r2SCAN meta-GGA predicts that an O atom (bonded to 2 In and 1 Ga; 3.88 Å from the defect) at interstitial H (charge -1; as a hydroxyl; nearest metals In at 2.6 Å, In at 2.7 Å, In at 2.8 Å, In at 2.9 Å and In at 3.1 Å) in a-In-Ga-O (cation ratio In:Ga = 3:1) (remark: such values missed their lab check; a learned potential made the glass; it may ionize in a larger cell; metals trap two of the electrons, and in HSE06 such forms are almost never as stable as charge +1) has a quadrupole coupling C_Q of ¹⁷O of 5.55 MHz and a field-gradient asymmetry η of 0.65. ωB97X-D3(BJ) predicts that the transition state of the gas-phase ligand exchange TiF4 + SiH3N(CH3)2 → Ti(N(CH3)2)F3 + SiH3F (singlet path) has a magnitude of the imaginary frequency of 107 cm-1 and a total Hirshfeld charge on the first reactant's atoms of -0.14 e. HSE06 ΔSCF on r2SCAN+rVV10 geometries predicts that a C atom (bonded to H and 3 F) of intact adsorbed CHF3 on hydroxylated (-111) face of monoclinic-phase HfO2 bearing 2.3 terminal and 2.3 bridging OH groups per square nanometer (coverage 0.76 per nm²) (remark: its lab check passed, but had no case like this; less sure, as electrons probably drifted into a level that the hole pulls down) has a core-level C 1s binding energy (from the vacuum level of the adsorbate-free surface, calibrated to one measured line) of 297.90 eV. HISS gives substitutional silver on the silicon site (AgSi) in 4H-carborundum (P6_3mc) (on the hexagonal site of Si, net spin 1 μB at charge -2 and 0 μB at charge -3, in a metastable form at charge -3) (remark: such values missed their lab check) a vertical emission energy if radiative (electron capture at charge -2) of 0.55 eV, a vertical photoionization energy (electron release from charge -3) of 1.16 eV, a vertical emission energy if radiative (hole capture at charge -3) of 2.52 eV and a vertical photoionization energy (hole release from charge -2) of 3.13 eV. r2SCAN+rVV10 gives the band of the skeletal bend at N bonded to two C and Hf (mixed with the skeletal bend at Hf bonded to Ge and three N; N-C stretch of CH3 bonded to N; the highest in wavenumber of 3 such; one mode per cell) at the reacting site after the step Ge-H* + Hf(NEtMe)4 → Ge-Hf(NEtMe)3* + HNEtMe on H–Ge(100)(2×1) with one Ge–H bond per dimer atom (1.3 nm² cell) (remark: not checked against measurements; this method's intensities are noisy on Si and Ge, and weak ones by twofold or more; the product may have lower forms) an infrared intensity (per cell, field normal to the surface) of 10 km/mol. RPBE on r2SCAN+rVV10 geometries predicts that a polar o-phase (Pca21) Hf0.5Zr0.5O2(001) capacitor with LaO-terminated LaNiO3(001) top and bottom electrodes shorted together (8 cation planes thick, ordered alloy, cubic perovskite LaNiO3 strained to fit the film, abrupt single-domain model, polarization counted from cubic fluorite) (remark: the same calculation in HSE06 missed its lab check; the electrode is strained by up to 6.2%; an electrode reconstructed) has an electron barrier (interface that the polarization points away from) of 2.73 eV, an electron barrier (interface that the polarization points toward) of 2.43 eV, a hole barrier (interface that the polarization points away from) of 1.39 eV and a hole barrier (interface that the polarization points toward) of 1.69 eV. RPBE gives the hop of a host Cu atom into an adjacent Cu vacancy in cubic copper (Cu) (Fm-3m) (2.53 Å jump with fractional vector 0, 0.5, 0.5) (remark: not checked against measurements) an energy barrier of 0.67 eV. PBE0-D3(BJ)//ωB97X-D3(BJ) gives the gas-phase DEA reaction WOF4(AsH3) + e⁻ → WF4(AsH3) + O⁻ (remark: not checked against measurements) a thermochemical threshold energy at 0 K of 5.63 eV. ωB97M-V//r2SCAN+rVV10 predicts that the ligand transfer O* + BF3 → O-BF2* + F*, which hands F to a top Mo atom (originally bonded to 6 O) on clean (010) facet of α-MoO3 (1.29 nm² cell) (remark: not checked against measurements; a structure isn't fully relaxed; no saddle was found; the slab may be too thin) has an activation barrier (from the adsorbed state) of 0.91 eV and an overall barrier (largest rise from any state to a later one) of 0.91 eV. HSE06 ΔSCF on r2SCAN+rVV10 geometries predicts that a C atom (in a molecule with no bond to the surface; bonded to 3 H and C) of intact adsorbed butanal on amorphous SiO2 with 4.1 OH per nm² (coverage 0.69 per nm²) (remark: not checked against measurements; one small patch, and a learned potential made the glass; the surface is metastable, as it has a lower form; at best metastable, as a reacted form is lower) has a core-level C 1s binding-energy shift (relative to C bonded to 3 H and C in gaseous butanal) of -0.88 eV. r2SCAN+rVV10 predicts that the reaction Ti-O + H2 → Ti-H + H-O of one molecule with one Ti-O bond in a-TiO2 (at one 1.82 Å bond picked for a low product, with the attacked Ti bonded to 5 O, and the leaving O to 2 Ti at an angle of 146° to the bond, before the molecule comes) (remark: a learned potential made the glass) has a Bader charge of the attacked Ti of 2.27 e and a Bader charge of the leaving O of -1.11 e. PBE0-D3(BJ)/SMD//B3LYP-D4 predicts that the aqueous cleavage of the Zr-N bond of Zr(OH)3-NHZr(OH)3 (a cluster model of the oxidised surface of a nitride of Zr) by HCl (3 further explicit waters, etchant at 1 mol/L, its parts already together, a path on which the metal first binds the new group) (remark: this method missed its lab check; the change with temperature is unreliable; rough, as its top isn't a saddle; the metal has fewer neighbors than in many solids, so may react far more easily than its film; the metal may hold too few waters; ωB97M-V's barriers on metals are below measured ones; forms with a further bridge, which can be much lower, were left out) has a log10 of the Eyring rate per bond in s⁻¹ (80 °C, 1 mol/L of preassociated etchant) of 5.0.